reaction Ir(MeCp)(cod)* → Ir(cyclo[CCH2CH2CHCHCH2CH2CH])(MeCp)* + H* on Ir(211), cod: 1,5-cyclooctadiene by harmonic transition-state theory on r2SCAN+rVV10//rev-vdW-DF2 (remark: the same calculation in rev-vdW-DF2 missed its lab check on barriers; an adsorbate's ring lies on the surface, and has nearly left its metal) → log10 of the forward rate constant in s⁻¹ (200 °C) 11.2, log10 of the forward rate constant in s⁻¹ (300 °C) 11.5, log10 of the forward rate constant in s⁻¹ (400 °C) 11.8, log10 of the backward rate constant in s⁻¹ (300 °C, per site at unit coverages) -4.8